tetragonal RhCo₂Fe₃ (P4/mmm)
functional: r2SCAN+SOC
m_orb(Rh) for M ∥ c: 0.060 μ_B
orbital moment of Rh for a-axis magnetisation: 0.064 μ_B

tetragonal Fe₄MnTa₅ (P4/mmm)
functional: r2SCAN+SOC
m_orb(Mn) for M ∥ c: -0.009 μ_B
μ_orb of Mn (spins ∥ [110]): -0.007 μ_B

cubic barium difluoride (Fm3̄m), substitutional sodium impurity at the barium site, in the growth regime where the defect forms most readily
functional: r2SCAN with HSE06 band edges
remark: further charges may be stable
defect formation energy E^f for a mid-gap Fermi level: -0.60 eV

rhombohedral Zn₂Sr₂BaGe₂ (R3̄m)
functional: r2SCAN+rVV10
electric field gradient Vzz at Ba: -5.57 ×10²¹ V/m²
EFG asymmetry parameter η at the Ba site: 0.00
abs(CQ) for Ba: 31.8 MHz
frequency of the uppermost Ba NQR line: 15.9 MHz
electric field gradient Vzz at Sr: -0.97 ×10²¹ V/m²
EFG asymmetry parameter η at the Sr site: 0.00

hexagonal Bi₂MnTi₆ (P6̄2m)
functional: r2SCAN+SOC
magnetic anisotropy constant K: 0.0004 MJ/m³
magnetic anisotropy energy (MAE): 0.0005 meV per magnetic atom

hexagonal IrSc₆Ge₂ (P6̄2m)
functional: DFT-r2SCAN
Curie temperature: 84 K
MFA critical temperature Tc: 115 K
TCW: 114 K

ThFe2Si2 (I4/mmm)
functional: r2SCAN+SOC
magnetic anisotropy constant K: 0.27 MJ/m³
magnetic anisotropy energy (MAE): 0.070 meV per magnetic atom

hexagonal yttrium indate (P6₃cm), native oxygen interstitial
functional: r2SCAN with HSE06 band edges
remark: further charges may be stable
(0/−2) level relative to the valence band maximum: 2.17 eV
(0/−2) level's depth below the conduction band minimum: 1.40 eV

tetragonal Ni₂FeMo (I4/mmm)
functional: r2SCAN+SOC
magnetic anisotropy constant K: 1.72 MJ/m³
magnetic anisotropy energy (MAE): 0.51 meV per magnetic atom
anisotropy field Ba: 10 T
magnetic hardness parameter κ: 3.45
theoretical maximum energy product: 36 kJ/m³

monoclinic Au₂CuMg₈ (C2/m)
functional: DFT-r2SCAN
abs(CQ) for Au: 107 MHz
frequency of the uppermost Au NQR line: 59.5 MHz

tetragonal AuSr₈P₅ (I4̄)
functional: r2SCAN+rVV10
electric field gradient Vzz at Au: -1.71 ×10²¹ V/m²
EFG asymmetry parameter η at the Au site: 0.00
abs(CQ) for Au: 22.6 MHz
frequency of the uppermost Au NQR line: 11.3 MHz

Hf2RhIrGe2 (Pmc21)
functional: DFT-r2SCAN
electric field gradient Vzz at Ir: -8.74 ×10²¹ V/m²
EFG asymmetry parameter η at the Ir site: 0.83
abs(CQ) for Ir: 172 MHz
frequency of the uppermost Ir NQR line: 95.5 MHz